Computed values

| crystal | space group | system | functional | remark | result | experimental value |
|---|---|---|---|---|---|---|
| SnSiO4 | Pmmm, no. 47 | - | WC | doubtful: it includes the strain energy of another functional's geometry | E_f -2.00 eV per atom | - |
| ScGa2Al2N5 (scandium gallium aluminum nitride) | R3m, no. 160 | (0001) biaxial strain, ε = +1% | HSE12 | - | calculated band-gap energy 4.13 eV | - |
| Li-Sc-Au-Tl compound LiScAuTl | F-43m, no. 216 | - | GGA-PBEsol | - | lowest optical phonon frequency at Γ (imaginary shown as negative) 115.3 1/cm | - |
| Sc-Zr-Rh compound ScZrRh2 | P4/mmm, no. 123 | - | HSE | - | atomic volume 17.1 Å^3/atom | - |
| wurtzite BeO | P63mc | +3.6% uniaxial strain along [1-100] | TASK | - | calculated minimum direct band gap 9.586 eV | unstrained BeO (P63mc): band gap 10.59 eV (ground-state structure, not zinc-blende) |
| Hf3GeSn2 | P3m1, no. 156 | - | GGA-PBEsol | - | density of electronic states g(E) within roughly 0.2 eV on either side of the Fermi level 0.740 states/eV per atom | - |
| W-Rh-Cu-Al compound W2RhCuAl8 | P312, no. 149 | - | LDA | - | atomic volume 14.4 Å^3/atom | - |
| TiNb3C4 (titanium niobium carbide) | Pm-3m, no. 221 | - | r²SCAN | without LO-TO splitting | highest optical phonon frequency at Γ 604 1/cm | - |
| AlBP2 | Pmn21 | - | LAK | - | atomic volume 16.0 Å^3/atom | - |
| SnGe2Si2 | Imm2, no. 44 | - | GGA-PBEsol | - | density of electronic states g(E) within roughly 0.2 eV on either side of the Fermi level 0.034 states/eV per atom | - |
| Sr2STe | R-3m | - | HSE | - | calculated band-gap energy 2.32 eV | - |
| RbCsSc2Se4 | P-6m2 | - | rSCAN | doubtful: it includes the strain energy of another functional's geometry | E_f -1.83 eV per atom | - |
| Ti-Sn compound Ti5Sn | Cmmm, no. 65 | - | GGA-PBEsol | - | room-temperature resistivity 81.3 μΩ-cm | - |
| BeTe (beryllium telluride) | F-43m, no. 216 | uniaxially strained by +1% along [001] | GFN1-xTB (tight binding) | - | atomic volume 21.5 Å^3/atom | - |
| Ca-Ag-La compound CaAg2La | Fm-3m, no. 225 | using the CaMg2La cell parameters | GGA-PBEsol | - | room-temperature resistivity 43.8 μΩ-cm | - |
| Na2MgHgF6 (sodium magnesium mercury fluoride) | R3, no. 146 | - | PET-MAD-S 1.6 (machine-learned potential) | - | lowest optical phonon frequency at Γ (imaginary shown as negative) 97.16 1/cm | - |